First-principles data

- Ru$_9$Pt (space group P$\bar{6}$m2, No. 187): SevenNet-0 (machine-learned potential) Hill-averaged shear modulus G$_H$ 34.91 GPa, VRH Young's modulus 100.6 GPa, elastic tensor component C$_{11}$ 315.4 GPa, elastic tensor component C$_{12}$ 265.9 GPa, elastic tensor component C$_{13}$ 251.9 GPa, elastic tensor component C$_{33}$ 412.6 GPa
- LaZn2GaAl (space group Imm2), at 2 GPa: DFT (r2SCAN) maximum distance from Ga to its first-shell neighbors 2.588 Å, volume change -2.350 %
- Ta$_2$NbRu$_3$ (space group P4/mmm, No. 123), 10 GPa: DFT (PBEsol) near-Fermi-level density of states (DOS, window half-width ≈ 0.2 eV) 0.792 states/eV per atom
- C2H6Cl5SeTa (space group Cmc21), at 2 GPa: r2SCAN+D3(BJ) (remark: doubtful) CBM effective mass 3.68 m0
- MgZn$_3$Se$_4$ (space group P$\bar{4}$3m, No. 215): PBEsol+SOC CBM effective mass 0.11 m0
- W$_2$Nb$_3$C$_5$ (space group R$\bar{3}$m, No. 166): TM near-Fermi-level density of states (DOS, window half-width ≈ 0.2 eV) 0.408 states/eV per atom
- hexagonal Gd$_2$O$_3$ (space group P$\bar{3}$m1, No. 164): HSE06+BSE (remark: doubtful) binding energy E$_b$ of the lowest-energy direct exciton 0.786 eV, index of refraction at 589 nm (excitons included) 2.098 [experiment: Gd2O3 (Ia-3): refractive index 1.96 (single crystal, median index)]
- Fe$_5$Sn (space group P4/mmm, No. 123): DFT (PBEsol) formation enthalpy 0.11 eV per atom
- Al2BiO5 (space group C2/c): MACE-MPA-0 (machine-learned potential) lowest Γ-point phonon frequency excluding acoustic modes (imaginary reported as negative) -130.4 1/cm
- ScGaB$_2$O$_6$ (space group R$\bar{3}$, No. 148): DFT (r2SCAN) CBM effective mass 1.84 m0
- Mg$_3$Y$_3$PtCu$_2$ (space group P$\bar{6}$2m, No. 189), 4 GPa: DFT (PBEsol) near-Fermi-level density of states (DOS, window half-width ≈ 0.2 eV) 0.975 states/eV per atom
- WIr2Co (space group P4/mmm): DFT (PBEsol) formation enthalpy -0.20 eV per atom